Computed values

At the DFT-LDA level, UAs2 (P4/nmm) shows a spin contribution to the U magnetic moment of 1.18 Bohr magnetons. Experiment gives it an ordered moment of 1.6 μB (for U, 4.2 K).
According to AM05, NaCl-type UN has a spin contribution to the U magnetic moment of 0.79 Bohr magnetons. Experiment gives it an ordered moment of 0.75 μB (for U).
At the HSEsol level, rock-salt UO shows a spin contribution to the U magnetic moment of 1.76 Bohr magnetons.